Computed values

Calculations on manganese tetraboride (MnB4) (Pnnm, No. 58) (+0.75% uniaxial strain along [100]) with r²SCAN+rVV10 yield a calculated electronic band gap of 0.0 eV.
With MS-B86bl, we obtain for FeBaO2H (P4/mmm, No. 123) (spins parallel) an atomic volume of 12 A^3/atom.
With DFT (r2SCAN), we obtain for Mg2BaSi2O7 (C2/c, No. 15) (-1% uniaxial strain along [100]) a maximum first-shell bond length around magnesium of 2.196 Å and an average lateral strain of 0.234 %.
Calculations on HfPd5 (Cmmm) (on the lattice of MoPd5) with hybrid DFT (HSE06) yield a calculated electronic band gap of 0.0 eV.
With PET-OMat-S (machine-learned potential), we obtain for GaHf2N (P6_3/mmc, No. 194) a lowest zone-center optical phonon frequency (negative if imaginary) of 54.56 cm⁻¹.
With vdW-DF3-opt1, we obtain for Zn4Ag4ScYSr2 (C2/m, No. 12) (remark: doubtful: it includes the strain energy of another functional's geometry) a ΔHf of -0.3 eV/atom.
Calculations on Pd7Mo (I4/mmm, No. 139) (-2.25% biaxial strain in the (100) plane, other dimensions held) with r²SCAN+SOC yield a density of states within about 0.2 eV of the Fermi energy of 0.799 states/eV per atom.
With PET-OMat-S (machine-learned potential), we obtain for Sn3VS4Te4 (P3m1, No. 156) (remark: doubtful: it includes the strain energy of another functional's geometry) a ΔHf of -0.2 eV/atom.
With hybrid DFT (HSE06), we obtain for VMgPO6 (Cm, No. 8) a calculated electronic band gap of 3.9 eV.
With DFT (LDA), we obtain for Ni2Mo3Nb4 (P-3m1, No. 164) (-0.75% uniaxial strain along [1-100]) a density of states within about 0.2 eV of the Fermi energy of 1.111 states/eV per atom.
Calculations on C10H4N2S2 (P-1, No. 2) (at 2 GPa) with DFT (LDA) yield an electron effective mass of 1.69 mₑ.
With SevenNet-0 (machine-learned potential), we obtain for InHf2P (P6_3/mmc, No. 194) a single-crystal elastic constant C44 of 51.42 GPa, a VRH Poisson's ratio of 0.367, a vL (polycrystal) of 4.173 km/s, a S-wave velocity of the polycrystalline material of 1.911 km/s and an elastic-constant Debye temperature TD of 233.7 K.
With rVV10, we obtain for C3I3N3 (R-3c) an atomic volume of 21 A^3/atom.
With DFT (r2SCAN), we obtain for NaLiNb2S4 (P-3m1) a directional harmonic mean hole mass ⟨1/mh*⟩⁻¹ of 0.590 mₑ, a Hill shear modulus of 57.84 GPa, a modulus of elasticity (Hill average) of 141.4 GPa, a single-crystal elastic constant C11 of 189.3 GPa and a single-crystal elastic constant C12 of 53.88 GPa.
Calculations on In2CaSb (P4/mmm, No. 123) with DFT (r2SCAN) yield a K0 of 38 GPa.
With SevenNet-0 (machine-learned potential), we obtain for SnTi2Zn2O8 (C2/m, No. 12) an atomic volume of 12 A^3/atom.
With DFT (r2SCAN), we obtain for Cu7S5SeTe (R3m) a density of states within about 0.4 eV of the Fermi energy of 0.762 states/eV per atom.
Calculations on yttrium oxytelluride (Y2O2Te) (I4/mmm, No. 139) (+2% biaxial strain in the (110) plane) with DFT (LDA) yield a calculated direct band gap of 1.983 eV.
With TM, we obtain for Al4Ga2ZnLa (P4/mmm, No. 123) (remark: doubtful) a density of states within about 0.2 eV of the Fermi energy of 0.336 states/eV per atom.
Calculations on Fe3YBa2O8 (P4/mmm, No. 123) (-2.25% biaxial strain in the (100) plane) with vdW-DF-cx yield a density of states within about 0.4 eV of the Fermi energy of 0.442 states/eV per atom, a spin polarisation in the vicinity of the Fermi level of -40.01 % and a maximum local spin moment of 3.522 Bohr magnetons. In the lab, unstrained Fe3YBa2O8 (P4/mmm) shows an ordered moment of 3.8 μB (for Fe, 10 K, neutron diffraction).
Calculations on SnPb4S3Se2 (I4/mmm, No. 139) with PET-OMAD-S (machine-learned potential) yield a ΔHf of -0.5 eV/atom.
With DFT (r2SCAN), we obtain for B2 IrAl (Pm-3m) (+1.5% uniaxial strain along [001]) a strain energy per atom of 2.609 meV/atom and a uniaxial stress (tension positive) of 2.867 GPa.
With hybrid DFT (HSE06), we obtain for Al4NiY2Ge2 (I4/mmm, No. 139) (-3.6% biaxial strain in the (110) plane) a calculated electronic band gap of 0.0 eV.
With MACE-MPA-0 (machine-learned potential), we obtain for Pt3Pb7 (Im-3m) an atomic volume of 26 A^3/atom.